Simulation summary

BaSrPb4 (P2/m); LDA (remark: doubtful: it includes the strain energy of another functional's geometry); formation energy: -0.51 eV per atom
NaCu2VTe4 (P-42m); LDA; mean electron effective mass: 1.91 electron masses
C4H12Br4FeAs (F-43m); LDA; largest spin moment on one atom: 3.548 μB; hole mass (harmonic mean over directions): 1.356 m_e
hcp Ru (P63/mmc), +2.25% shear strain between [1-100] and [0001]; GFN1-xTB (tight binding); energy relative to the unstrained cell: 3.095 meV/atom; shear stress: 3.034 GPa
NiBiF5 (C2/c), spins 90° spiral; HSE06; calculated band gap: 5.29 eV
CsCaSbCl6 (P312), (0001) biaxial strain, ε = +1%; MGGAC; calculated smallest direct gap: 4.183 eV
Mn4P3 (C2/m), at p = 9 GPa; r²SCAN; lattice constant a: 12.66 Å; lattice constant b: 3.130 Å; lattice constant c: 8.506 Å; density: 6.256 g/cm³; mean distance to the nearest neighbour: 2.247 Å; shortest distance from Mn to its first shell of neighbours: 2.190 Å
SrCo3B (Imma); MACE-MPA-0 (machine-learned potential); shear modulus (Hill average): 38.44 GPa; Young's modulus (Hill average): 101.3 GPa; Poisson's ratio (Hill average): 0.318; longitudinal speed of sound in a polycrystal: 4.866 km/s; transverse speed of sound in a polycrystal: 2.512 km/s; elastic Debye temperature: 339.5 K
RbZn4P3 (R-3m); MACE-MPA-0 (machine-learned potential) (remark: without LO-TO splitting); highest zone-center phonon frequency: 314 cm⁻¹
D023 MnPd3 (I4/mmm), +1% biaxial strain in the (100) plane; r²SCAN; calculated band gap: 0.00 eV
HgZnSSe (R3m); PET-MAD-S 1.6+D3(BJ) (machine-learned potential); bulk modulus: 59 GPa
MnPt7 (I4/mmm), uniaxial [001] strain of +0.75%; PBEsol; density: 19.87 g/cm³; mean transverse strain: -0.280 %